Simulation summary

1. aqueous reaction HOCl + H16OSi10 (SMILES O[Si]12[SiH2][SiH]3[SiH2][SiH]([SiH2][SiH]([SiH2]3)[SiH2]1)[SiH2]2) → HCl + H16O2Si10 (SMILES O[Si]12O[SiH2][SiH]3[SiH2][SiH]([SiH2][SiH]([SiH2]3)[SiH2]1)[SiH2]2), undissociated solutes at 1 mol L⁻¹ in pure water, no explicit solvent molecules: ωB97M-V/C-PCM//B3LYP-D4 (remark: checked against only a few measurements) Gibbs energy of reaction at 25 °C -419.6 kJ/mol
2. InGaZnO4 (IGZO) [P2/m], In-site vacancy adjacent to substitutional Sn on the Ga site (V_In–Sn_Ga), cations ordered, In site, first shell of 6 O with mean distance 2.19 Å, m_tot = 1 μB at q = -1 and 0 μB at q = -2: DFT-r2SCAN (remark: the same atoms are lower as another defect; such barriers missed their lab check, and real ones can be far lower) classical capture barrier from the configuration-coordinate curves (electron capture at charge -1) 0.42 eV, Marcus capture barrier (electron capture at charge -1) 0.61 eV, Marcus capture barrier (hole capture at charge -2) 0.00 eV
3. Ti5Si3 [P63/mcm], Ir migration by the vacancy mechanism, on Ti's site, paired with a vacancy of Ti: optB86b-vdW on r2SCAN geometries (remark: the same calculation in r2SCAN missed its lab check) activation energy of diffusion at a fixed vacancy concentration 2.62 eV
4. short-circuited Ru/wz-Al0.67Sc0.33N/Ru heterostructure with all layers (0001)-oriented, 8 cation planes thick, ordered alloy with zigzag chains of the rarer cation, hcp Ru strained to fit the film, abrupt single-domain model, with 1 N added for each outermost cation at its top interface, polarized toward the top interface: r2SCAN+rVV10 (remark: not checked against measurements) out-of-plane polarization in the film's middle as a share of the bulk's 103 %
5. amorphous SiO2 on an amorphous InGaZnO4 substrate, added O atom (bonded to 2 Si at 1.59 to 1.73 Å with an angle of 148°; 1.6 Å into the amorphous SiO2 from the interface) at interstitial O (charge -2; 1.6 Å into the amorphous SiO2 from the interface) in a stack: DFT-HSE06 (remark: one small model of the interface; includes a wider rearrangement of the stack; atoms move off their sites) intrinsic-atomic-orbital (IAO) charge of O (ground state) -0.90 e
6. the reaction AlH3(N(CH3)3)* → AlH3* + N(CH3)3* on Al/Ir-terminated IrAl(110) precovered with 9.8 F per nm², 1.02 nm² cell: RPBE//rev-vdW-DF2 (remark: the surface itself rearranges; a bond is so stretched that an adsorbate may be little more than its pieces; the layer rearranges into a lower form than its reference; it may split as it lands; the layer has a lower arrangement that the search missed; counts from the reactant's rearranged layer; the search may have missed a lower arrangement of the layer; may include a further rebuilding of the surface; no saddle was found on the path) energy of the proposed path's top above the adsorbed reactant 0.45 eV
7. Ru(0001) surface with a (2×2) overlayer of O in hcp hollows at 0.25 ML coverage, band of the Ru-C stretch of CH3 bonded to Ru (one mode per cell) at the reacting site after the step Pt(MeCp)Me3 → Pt(MeCp)Me2* + Me*, 1.0 nm² surface cell: r2SCAN+rVV10 (remark: not checked against measurements; the product may have lower forms) infrared intensity (per cell, field normal to the surface) 0.6 km/mol
8. near-interface O vacancy with added NH, for a-HfO2 on a-InGaZn4O7, 0.6 Å deep in a-InGaZn4O7, measured from interface 1: DFT-r2SCAN (remark: one site in one model; a nearby site is lower; a lower state of another sort isn't counted; includes a wider rearrangement of the stack; a lower structure may be missing; the passivant doesn't stay bonded at the defect; an unsure charge correction; its depth differs with its charge; not checked against measurements) passivation reaction energy (negative if exothermic) exchanging atoms with N2 molecules and H2 molecules (Fermi level at mid-gap of amorphous InGaZn4O7) -0.64 eV, passivation reaction energy (negative if exothermic) from NH3, releasing H2 (Fermi level at mid-gap of amorphous InGaZn4O7) 0.35 eV
9. amorphous 2:3:1 indium-gallium-zinc oxide, O atom (bonded to 3 Ga at 1.85 to 1.91 Å), pristine structure from quench run 5: LAK on r2SCAN geometries (remark: such values missed their lab check; a learned potential made the glass) quadrupole coupling C_Q of ¹⁷O 4.46 MHz
10. step in which adsorbed cyclo[CH(SiCl3)CHCHCHCH] gives up Cl to the Si-terminated ZrSi2(021) surface (axes c < a < b), leaving cyclo[CH(SiCl2)CHCHCHCH]*: optB88-vdW//rev-vdW-DF2 (remark: not checked against measurements) reaction energy (each species adsorbed separately) -0.68 eV
11. theta-alumina [C2/m], substitutional N on the O site adjacent to substitutional N on the O site (N_O–N_O), -1 charge state, total spin 1/2, 3-fold coordinated O site (mean O–Al distance 1.79 Å) and 3-fold coordinated O site (mean O–Al distance 1.79 Å), approximate point group C_2h: PBEsol on HSE06 geometries (remark: this charge is never the stable one) net spin on all the Al atoms 0.03 electrons, net spin on all the N atoms 0.89 electrons, net spin on all the O atoms 0.08 electrons
12. SiH3Cl adsorbed on Si-terminated IrSi(011) (axes b < a < c) carrying 19.1 preadsorbed Ir per nm², supercell area of 1.57 nm²: rev-vdW-DF2 (remark: it may split as it lands) shortest bond from adsorbate Cl to surface Ir 2.50 Å, longest Si-H bond length within the adsorbate 1.49 Å, Si-Cl bond length within the adsorbate 2.13 Å
13. cubic aluminum antimonide, substitutional Cu on the Al site (Cu_Al): DFT-HSE06 distance from the Cu atom to its nearest neighbour, Sb (charge -1) 2.54 Å, displacement of the Cu atom from the lattice site (charge -1) 0.01 Å, distance from the Cu atom to its nearest neighbour, Sb (charge -2) 2.54 Å, displacement of the Cu atom from the lattice site (charge -2) 0.03 Å
14. amorphous GeSe2 network, reaction Ge-Se + HF → Ge-F + H-Se of one molecule with one Ge-Se bond, site selected for a low-lying product state, Ge–Se distance 2.4 Å, first shell of 4 Se for the attacked Ge and 2 Ge for the leaving Se, Ge–Se–Ge = 79°: PBE0-D3(BJ) on r2SCAN+rVV10 geometries (remark: barely checked against measurements; a learned potential made the glass; probably about 0.2 eV too low, to judge by coupled cluster on molecules; the highest of 2 saddles) transition-state energy (relative to the free gas and the empty glass) 1.04 eV, activation barrier (from the molecule's lowest state beside the bond) 1.35 eV
15. gas-phase reaction SnH3Ph → SnH3 + Ph: a collision-limit estimate on r2SCAN-D4//PBE0-D3(BJ) (remark: not checked against measurements) log10 of an upper bound on the high-pressure rate constant in s⁻¹ (200 °C) -14.1, log10 of an upper bound on the high-pressure rate constant in s⁻¹ (300 °C) -8.5, log10 of an upper bound on the high-pressure rate constant in s⁻¹ (400 °C) -4.6
16. Nb2N [P-31m], Sc migration by the vacancy mechanism, on Nb's site, paired with a vacancy of Nb, rich limits set by the pure elements or spontaneous vacancies, ignoring other compounds: PBEsol on r2SCAN geometries (remark: the same calculation in r2SCAN missed its lab check; diffusion in real samples may be far faster) activation energy of diffusion with equilibrium vacancies (Nb-rich) 6.44 eV, activation energy of diffusion with equilibrium vacancies (N-rich) 4.83 eV
17. acid-assisted hydrolytic rupture of the Si–Cl bond in Si(SiH3)3–Cl (a cluster mimicking halogen-etched silicon) by the H3O⁺ ion in aqueous media, 4 extra explicit H2O, [etchant] = 1 M, associative pathway: ωB97M-V/C-PCM//B3LYP-D4 (remark: this method missed its lab check; probably too high, as the hydronium must stay beside the bond) Gibbs energy barrier at 25 °C (largest rise from the reactants or any minimum reached first) 68.5 kJ/mol, log10 of the Eyring rate per bond in s⁻¹ (25 °C, 1 mol/L of etchant) 0.8
18. diffusion of the interstitial C along the coincidence interface of B20 CoSi(001) with Ti-terminated TiN(111), 6:15 coincidence cell, rotation angle 0°, TiN strained by 1.5% and -2.4%: DFT-r2SCAN (remark: this method missed its lab check; an idealized interface; the host has moments that may be an artifact; not relaxed in its magnetic state; r2SCAN probably overstates its magnetism; the interface was relaxed in a higher electronic state) migration barrier (along [100]) 1.78 eV, migration barrier (along [010]) 1.78 eV, migration barrier in the easiest direction minus the bulk's 1.17 eV, migration barrier in the easiest direction minus the bulk's, plus the segregation energy -2.88 eV
19. MoP (molybdenum phosphide) [P-6m2], migration of the O interstitial, along the fastest axis, almost isotropic, H2O and H2 partial pressures of 1 bar each, dilute-solution approximation, compound formation neglected: RPBE + harmonic transition-state theory on rescaled r2SCAN geometries and vibrations (remark: not checked against measurements) log10 of the permeability in atoms/(m s) (100 °C) -47.9, log10 of the permeability in atoms/(m s) (400 °C) -17.3, log10 of the permeability in atoms/(m s) (800 °C) -2.9
20. atomic H on tetragonal-phase WSi2(112), Si termination, precovered by 9.6 CO groups per nm², supercell area of 1.24 nm²: optB88-vdW//rev-vdW-DF2 (remark: the same calculation in rev-vdW-DF2 missed its lab check on clean surfaces; the surface itself rearranges; the layer rearranges into a lower form than its reference; the search may have missed a lower arrangement of the layer; may include a further rebuilding of the surface; the layer is metastable) formation energy (against H2(g)) 1.76 eV, change in adsorption energy from the clean surface (positive if weaker) 2.34 eV
21. 4H-SiC [P63mc], Be on C's site, 4H polytype, charge +4, on the C site with 4 Si at 1.89 Å, atom: Si with 3 C at 1.82 to 1.89 Å and 1 Be at 2.32 Å, 2.1 Å from the defect: DFT-r2SCAN Bader charge of Si (ground state) 2.24 e, change in the Bader charge of Si (from the perfect crystal) -0.49 e
22. pristine Mo(110), surface Mo atom (bonded to 10 Mo, and to C and Ru of the adsorbate; level with the adsorbate-free surface's top heavy atom) beside intact adsorbed (2,4-dimethylpentadienyl)(ethylcyclopentadienyl)ruthenium, areal coverage of 0.89 per square nanometer: r2SCAN ΔSCF on r2SCAN+rVV10 geometries (remark: its lab check passed, but had no case like this; partly dissociated, with a bond stretched by over 18%) core-level Mo 3d5/2 binding energy (from the Fermi level, calibrated to one measured line) 227.79 eV, core-level Mo 3d5/2 binding-energy shift (relative to the substrate's own line) -0.10 eV, initial-state part of the Mo 3d5/2 shift (relative to the substrate's own line) -0.04 eV, final-state (screening) part of the Mo 3d5/2 shift (relative to the substrate's own line) -0.06 eV
23. Al3 As4 In1 [P-43m], substitutional Li on the Al site (Li_Al), ordered phase of the alloy: DFT-r2SCAN distance from the Li atom to its nearest neighbour, As (charge -1) 2.45 Å, displacement of the Li atom from the lattice site (charge -1) 0.07 Å, distance from the Li atom to its nearest neighbour, As (charge -2) 2.47 Å, displacement of the Li atom from the lattice site (charge -2) 0.01 Å
24. amorphous 3:1:2 indium-gallium-zinc oxide, In atom (with a share of the trapped electrons; neighbours O at 2.23, 2.34, 2.36 and 2.60 Å; nearest metal In at 3.09 Å; 1.5 Å from the defect) at an O vacancy with one H 4.4 Å away (charge -1; as H on metal; the missing O was bonded to 3 In; the metals nearest to the vacant site are In at 1.5 Å, In at 2.2 Å, Ga at 2.5 Å, In at 2.7 Å and In at 3.5 Å): DFT-r2SCAN (remark: not checked against measurements; a learned potential made the glass; it may ionize in a larger cell; metals trap two of the electrons, and in HSE06 such forms are almost never as stable as charge +1; includes a lasting rearrangement of the glass; without the cell's charged background, about 0.2 eV higher per unit of positive charge; with the core hole its sign may differ) initial-state In 1s binding-energy shift (relative to its element's mean in the defect-free film) 0.53 eV, initial-state In 1s binding-energy shift (relative to the same atom without the defect) 0.61 eV
25. amorphous In-Zn oxide (In:Zn = 1:2), Zn atom (bonded to 4 O and 1 H; to 5 O without the defect; 1.93 Å from the defect) at an O vacancy holding two H (charge 0; as two H on metals; the missing O was bonded to 2 In and 2 Zn; nearest metals In at 2.1 Å, Zn at 2.2 Å, Zn at 2.4 Å, In at 2.8 Å and Zn at 3.0 Å): LAK on r2SCAN geometries (remark: such values missed their lab check; a learned potential made the glass; includes a lasting rearrangement of the glass) quadrupole coupling C_Q of ⁶⁷Zn 10.0 MHz
26. wurtzite InN [P63mc], Ti on In's site, charge +1, no free-carrier scattering, 1e20 defects/cm³, averaged over directions: PBEsol (partly with r2SCAN force constants) + T-matrix and Boltzmann transport (remark: the same calculation in r2SCAN missed its lab check on dopants that give free carriers; the defect's scattering is probably a little low; from a small supercell, whose images affect the defect strongly; the host's gap nearly or wholly closes in this functional) lattice thermal conductivity at 200 K 97.4 W/(m K), lattice thermal conductivity at 400 K 48.9 W/(m K), lattice thermal conductivity at 600 K 32.9 W/(m K)
27. diamond-cubic germanium [Fd-3m], S at a substitutional site adjacent to Al at a substitutional site (S_Ge–Al_Ge), most stable geometry for each charge state: DFT-r2SCAN lowest principal value of the elastic dipole (positive if it expands the crystal) (charge 0) -1.8 eV, middle principal value of the elastic dipole (positive if it expands the crystal) (charge 0) 4.5 eV, highest principal value of the elastic dipole (positive if it expands the crystal) (charge 0) 4.5 eV
28. α-cristobalite SiO2(101) with 4.9 single silanols per nm², band of the antisymmetric deformation of CH3 bonded to Si (4 modes per cell) at the reacting site after the step O-H* + SiMe3(OEt) → O-SiMe2(OEt)* + CH4, 1.6 nm² cell: DFT-PBEsol (remark: not checked against measurements; the product may have lower forms) infrared intensity (per cell, field normal to the surface) 6.7 km/mol
29. amorphous Ta2O5 with a surface OH density of 4.7 nm⁻², N atom (in C6H18N3Zr; bonded to 2 C and Zr; accepting an H bond from O; one of 3 alike) of the adsorbed product of the step O-H* + Zr(NMe2)4 → O-Zr(NMe2)3* + HNMe2, areal coverage of 0.79 per square nanometer: HSE06 ΔSCF on r2SCAN+rVV10 geometries (remark: not checked against measurements; one small patch, and a learned potential made the glass; the surface is metastable, as it has a lower form; the product may have lower forms) core-level N 1s binding-energy shift (relative to N bonded to 2 C and Zr in gaseous Zr(NMe2)4) -0.26 eV
30. amorphous indium zinc oxide with an atomic In:Zn ratio of 1:1, O atom (bonded to 3 In; 2.43 Å from the defect) at an O vacancy (charge +2; the missing O was bonded to 4 In; nearest metals In at 2.6 Å, In at 2.7 Å, In at 2.7 Å, In at 2.8 Å and Zn at 3.4 Å): HSE06 on r2SCAN geometries (remark: such values missed their lab check; a learned potential made the glass; includes a lasting rearrangement of the glass; the sign means little, as η is near 1) quadrupole coupling C_Q of ¹⁷O 5.75 MHz
31. reaction Mo(NH2)Cp2* + H* → Mo(NH2)(Cp)* + CpH* on Mo/N-terminated β-Mo2N(001): optB88-vdW//rev-vdW-DF2 (remark: this method puts whole depositions too far uphill; an adsorbate's ring lies on the surface, and has nearly left its metal) reaction energy (each species adsorbed separately) -0.79 eV
32. amorphous indium gallium oxide with an atomic In:Ga ratio of 1:1, In atom (bonded to 6 O; 3.88 Å from the defect) at an O vacancy (charge +2; the missing O was bonded to 1 In and 2 Ga; nearest metals Ga at 2.2 Å, Ga at 2.3 Å, In at 2.5 Å, Ga at 2.8 Å and Ga at 3.6 Å): DFT-r2SCAN (remark: such values missed their lab check, which had only other elements; a learned potential made the glass) quadrupole coupling C_Q of ¹¹⁵In 183 MHz, field-gradient asymmetry η 0.70